DFT results

## GeHf₃N₈Si₂ in Pm
revPBE results
remark: doubtful: it includes the strain energy of another functional's geometry
formation energy per atom: -0.76 eV atom⁻¹

## ordered Al₀.₇₅In₀.₂₅N (010) in Cm, film 6.4 angstroms in thickness
DFT-r2SCAN results
surface energy per unit area: 1.99 J m⁻²

## orthorhombic MgSiN2 in Pna21, (010) surface, 6.5 Å film
DFT-PBEsol results
ionization energy: 5.46 eV

## beta-trisilicon tetranitride (0001), film 4.4 angstroms in thickness
PBE0@PBE results
ionization energy: 7.14 eV

## MgO₆Sn₅ in Pmm2
rVV10 results
calculated energy gap: 0.49 eV

## zirconium mononitride in P6₃/mmc, neutral zirconium vacancy, 36-atom simulation cell
SCAN results
D(E) averaged from about 0.4 eV below to about 0.4 eV above EF: 0.262 states/eV per atom

## C₂KLaO₆ (100) in Pmn2₁, film 10.2 angstroms in thickness
DFT-PBE results
remark: doubtful: it includes the strain energy of another functional's geometry
surface energy per unit area: 0.67 J m⁻²

## BiNbO₆Sn₂ in R3
MS2 results
direction-averaged hole mass mh (harmonic mean): 0.561 m₀

## ordered GaTe₀.₅Se₀.₅ in R3m, ultrathin sheet, N = 2 layers
DFT (LDA) results
remark: doubtful
EA: 4.26 eV

## AlAsBSb (112̄0) in R3m, film 5.8 angstroms in thickness
DFT-PBE results
EA: 4.05 eV

## HfMoO₅ in Pm
CHGNet 0.3.0 (machine-learned potential) results
average volume per atom: 14.2 Å^3/atom

## ordered Hg₀.₂₅Zn₀.₇₅S in P4̄m2, substitutional copper impurity at the mercury site, +1.2% biaxial strain in the (001) plane (indexed on the ordered cell), 1 in 4
DFT-HSE06 results
remark: doubtful
total magnetic moment per cell: 1 μ_B

## B₄In₂Mn₃V in Cm
DFT-PBE results
remark: doubtful
formation energy per atom: -0.21 eV atom⁻¹

## Cu₃Ni₃Sb₂ in P4̄m2, substitutional lead impurity at the antimony site (next to 8 Cu and 4 Ni), sublattice concentration 1/8
DFT-r2SCAN results
remark: doubtful: it includes the strain energy of another functional's geometry
ΔE_sub: 0.86 eV

## AsGaIn₂P₂ (100) in Imm2, film 8.3 angstroms in thickness
DFT-PBE results
EA: 3.94 eV

## rocksalt cadmium(II) selenide (001), film 14.3 angstroms in thickness
DFT-PBEsol results
remark: doubtful
D(E) averaged from about 0.2 eV below to about 0.2 eV above EF: 0.175 states/eV per atom

## CGe₃Si₄ in P4̄3m
DFT-PBE results
bulk elastic modulus: 92 GPa

## CHf₄N₃ in R3̄m, neutral hafnium vacancy (next to 6 N), 32-atom simulation cell
DFT-PBEsol results
D(E) averaged from about 0.4 eV below to about 0.4 eV above EF: 0.229 states/eV per atom

## As₂BaCo₂ (101) in I4/mmm, film 11.1 angstroms in thickness
DFT-r2SCAN results
remark: doubtful
D(E) averaged from about 0.2 eV below to about 0.2 eV above EF: 0.547 states/eV per atom
DOS spin polarization near EF: -4.58 %
largest local magnetic moment (spin contribution): 1.231 μ_B

## HfS₄V in P2/m, ultrathin sheet, N = 2 layers
DFT-PBE results
D(E) averaged from about 0.2 eV below to about 0.2 eV above EF: 0.460 states/eV per atom
DOS spin polarization near EF: 89.94 %
largest local magnetic moment (spin contribution): 0.991 μ_B

## KLaTi2O6 in I-42m, (100) surface, 8.2 Å film
DFT-PBEsol results
EA: 3.78 eV

## PtCu5 in Cmmm
MEAM (force field) results
remark: without LO-TO splitting
highest-frequency Γ mode without LO–TO splitting: 209 cm-1

## CdO₆Zn₅ in P3m1, neutral zinc vacancy (site 3 of 5), supercell size: 36 atoms, reference: pure elements
WC results
remark: doubtful: it includes the strain energy of another functional's geometry
formation energy: 5.57 eV

## wurtzite tin monocarbide (101̄0), 9.2 Å thick hydrogen-passivated film
DFT-PBEsol results
ionization energy: 4.49 eV

## tetragonal indium(II) telluride (101) in I4/mcm, film 8.3 angstroms in thickness
DFT (LDA) results
EA: 4.14 eV

## titanium(IV) sulfide in P3̄m1
PBE+D3(BJ) results
Fermi-surface average of vF: 3.330 10⁵ m/s

## HfO₃Sn in R3̄
SevenNet-l3i5 (machine-learned potential) results
remark: doubtful: it includes the strain energy of another functional's geometry
formation energy per atom: -2.58 eV atom⁻¹

## β-gallia in C2/m
DFT-r2SCAN results
remark: doubtful: it includes the strain energy of another functional's geometry
formation energy per atom: -2.04 eV atom⁻¹
experiment: formation enthalpy -1089 kJ/mol (298.15 K)

## diamond-cubic Ge in Fd-3m, (111) surface, 6.7 Å film, hydrogen-capped
DFT-PBEsol results
EA: 4.11 eV

## Pt2Mo-type VNi2 in Immm, (010) surface, 3.6 Å film
DFT-PBEsol results
total magnetic moment per atom: 0.62 μB per atom

## PdSSe in P2₁2₁2₁, neutral selenium on the sulfur site, 24-atom simulation cell
DFT-PBEsol results
mean radial shift ⟨Δr⟩ of the defect's first neighbours (negative if inward): 0.043 Å
maximum host-atom displacement: 0.071 Å

## MoN₂Ti (112̄0) in P6̄m2, film 4.3 angstroms in thickness
DFT-PBE results
D(E) averaged from about 0.2 eV below to about 0.2 eV above EF: 0.661 states/eV per atom